PtIrTi₂ (space group P4/mmm) was studied in r2SCAN, where its dNN(Ti–Ir) equals 2.69 Å and its dNN(Ti–Pt) equals 2.80 Å.
Within r2SCAN, AuPtSb (space group C2/m) is found to have a bare Drude plasma energy of 5.49 eV, a minimum principal-axis bare plasma energy ħω_p,min of 4.64 eV, a lowest plasmon energy of 11.81 eV, a quasi-static Q_LSPR (−ε1/ε2) at 633 nm of 0.65, a solar absorptivity of the opaque material of 32 % and a light transmittance τv of a 10 nm layer of 23 %.
HfEuLi₂F₈ (space group I-4) was studied in r2SCAN, where its μ0M equals 0.56 T.
Within r²SCAN+rVV10, C₃H₁₀BF₄N (space group P2₁/m) is found to have a me*[010] of 0.91 m_e, a me* (6° from [101]) of 0.94 m_e and an electron effective mass me* at 21° from a of 1.6 m_e.
Within r2SCAN, Al₆Ag₅Y₃ (space group Immm) is found to have a mean Bader effective charge QB of Y of 1.66 e, a mean Bader effective charge QB of Ag of -1.70 e and a mean Bader effective charge QB of Al of 0.58 e.
Ag₂SrF₆ (space group Cmcm) was studied in r²SCAN shifted to the HSE06 gap, where its photon energy at which the direct absorption coefficient reaches 1 μm⁻¹ equals 3.05 eV, its calculated onset energy in excess of the band gap Eg equals 0.10 eV, its photon energy at which the direct absorption coefficient reaches 10 μm⁻¹ equals 3.10 eV, its direct absorption coefficient at 589 nm equals 0.00 per μm and its ideal PCE at 0.5 μm absorber thickness (direct transitions only) equals 3.2 %.
CeCaN₂ (space group I4₁/amd) was studied in r2SCAN, where its enthalpy of formation equals -1.52 eV/atom.
PuLiCl₅ (space group C2/c) was studied in r²SCAN+rVV10, where its energy above the hull (EAH) equals 70 meV per atom, its atomization energy per atom equals 3.77 eV/atom, its mass per unit volume equals 3.55 g/cm3 and its E_form (SOC) equals -2.086 eV/atom.
Within r2SCAN, PdLa₂Ge (space group Amm2) is found to have an average Bader volume of La of 24.4 Å3, an average Bader volume of Pd of 28.9 Å3 and an average Bader volume of Ge of 29.4 Å3.
Within r2SCAN, Fe₂TiB₄ (space group Immm) is found to have a bare Drude plasma energy of 3.86 eV, a minimum principal-axis bare plasma energy ħω_p,min of 3.66 eV, a lowest plasmon energy of 23.30 eV, a solar absorptivity of the opaque material of 45 %, a light transmittance τv of a 10 nm layer of 23 % and a hyperbolic window width of 0.00 eV.
AgAsTeO₆ (space group P-31c) was studied in r2SCAN, where its m* of holes parallel to the (001) plane equals 2.1 m_e and its hole mass parallel to the c-axis equals 1.2 m_e.
Within r2SCAN, PtLaP (space group I4₁md) is found to have an optical absorption per unit volume of a small spherical particle in water between 400 and 700 nm of 13 μm²/μm³ and an optical absorption per unit volume of a small spherical particle in water between 700 and 1350 nm of 5.4 μm²/μm³.
RhNiTi₂Sb₂ (space group R3m) was studied in r2SCAN, where its enthalpy of formation equals -0.72 eV/atom.
C₁₃H₁₃NO₂S (space group P-1) was studied in r²SCAN+rVV10, where its average electron effective mass equals 4.60 m_e.
Within r2SCAN, BeEu₃O₅ (space group Pnma) is found to have a colour parameter L* of 44, a colour parameter a* of 0.00, a b* value of 0.00 and a CIELAB chroma of 0.00.
Within r2SCAN, URbO₃F (space group P2₁/m) is found to have an O 2p orbital occupancy per atom of 4.5, an occupied O 2p band centre relative to the VBM of -2.20 eV, a F 2p orbital occupancy per atom of 5.5 and an occupied F 2p band centre relative to the VBM of -3.28 eV.